{"compound": "monoclinic MgZrGe2O7", "space_group": "C2", "system": "neutral oxygen vacancy (V_O) (site 3 of 4), 33-atom supercell, elemental reference states", "method": "MACE-MPA-0 (machine-learned potential)", "E_form [eV]": 3.4}
{"compound": "rhombohedral Hf3Pd4", "space_group": "R-3", "system": "neutral hafnium-on-palladium antisite (Hf_Pd) (12-fold site), cell size N_atoms = 28", "method": "r2SCAN meta-GGA", "DOS within ~0.4 eV of E_F [states/eV per atom]": 0.702}
{"compound": "rhombohedral CoNiCu2", "space_group": "R-3m", "method": "DFT (PBEsol)", "E_form [eV per atom]": 0.1}
{"compound": "trigonal Sr3Fe2SnO9", "space_group": "P-3", "method": "r2SCAN meta-GGA", "unit-cell parameter a [angstrom]": 5.530, "unit-cell edge length c [angstrom]": 6.779}
{"compound": "hexagonal Co2AgAl (11-20) surface", "space_group": "P-6m2", "system": "d_slab = 6.7 Å", "method": "HSE06 hybrid DFT", "DOS within ~0.2 eV of E_F [states/eV per atom]": 0.210, "spin polarisation in the vicinity of the Fermi level [%]": 6.69, "highest spin moment of any atom [μB]": 2.008}
{"compound": "bixbyite yttrium oxide", "system": "cadmium dopant on an yttrium site (Cd_Y) (site 1 of 2), 1 out of 16", "lab value": "undoped Y2O3 (Ia-3): band gap 5.6 eV (approximate value)", "method": "HSE03", "computed maximum bandgap in the neighbourhood of the Fermi energy [eV]": 4.508, "computed energy gap between occupied and unoccupied states [eV]": 0.000, "total spin magnetic moment of the cell [μB]": 1, "highest spin moment of any atom [μB]": 0.144}
{"compound": "hexagonal Mn2AsSb", "space_group": "P-6m2", "method": "DFT-LDA", "DOS within ~0.4 eV of E_F [states/eV per atom]": 0.897, "spin polarisation in the vicinity of the Fermi level [%]": -35.68, "highest spin moment of any atom [μB]": 2.486}
{"compound": "chromium gallium carbide MAX phase", "space_group": "P6_3/mmc", "system": "lithium dopant on a gallium site (Li_Ga), 1 out of 8", "method": "DFT (PBEsol)", "unit-cell parameter a [angstrom]": 2.821, "unit-cell edge length c [angstrom]": 12.46, "mean dopant-site bond length (CN = 12) [angstrom]": 2.746, "lattice volume change on a per-atom basis [%]": -0.146}